Q: What does DFT-PBEsol give for CsCl-type RhMg?
A: The shear modulus is 65 GPa and the Young's modulus is 167 GPa.

Task: estimate the G0W0@r2SCAN result for Bi2SeS2 (R-3m) (start: r²SCAN, carriers: electrons).
Answer: electron mass by G0W0, in the lightest direction 0.14 mₑ, electron mass by G0W0, in the heaviest direction 1.12 mₑ, assured density-of-states mass of the electrons by G0W0 0.25 mₑ, complexity factor of the electrons by G0W0 1.4 and assured complexity factor of the electrons by G0W0 1.4

Q: What does Meep, on r2SCAN give for FeSb3 skutterudite?
A: The wire-grid extinction ratio at 248 nm is 26.4 dB and the wire-grid transmittance at 248 nm is 54 %.

Q: What does DFT-r2SCAN give for Mo6ZnSi (Pm-3)?
A: The shear modulus is 133 GPa and the Young's modulus is 339 GPa.

Task: estimate the G0W0@r2SCAN (with r2SCAN's spin-orbit coupling added) result for In2AlAs3 (I-4m2).
Answer: calculated least direct gap by G0W0 with spin-orbit coupling 1.12 eV and calculated excess of the least direct gap over the band gap by G0W0 with spin-orbit coupling 0.00 eV

Task: estimate the r2SCAN+rVV10 result for monoclinic In8Ba8O19 (Cm).
Answer: net magnetic moment 0.00 μB per atom

Task: estimate the DFT-r2SCAN result for the (10-13) surface of ScHf2N3 (P-3m1).
Answer: surface energy 1.96 J/m²

Q: What does r2SCAN+rVV10 give for the (110) tetragonal TaCrO4 surface (I41md)?
A: The surface energy is 1.71 J/m².